r2SCAN run on Al at the Σ11 (332)[1-10] symmetric tilt grain boundary in fcc Cu, substituting for Cu 0.7 Å from the boundary plane, one solute atom per 1.20 nm² (remark: this method missed its lab check) finished: segregation energy ΔE_seg from a bulk Cu substitutional site (negative if bound) = -0.03 eV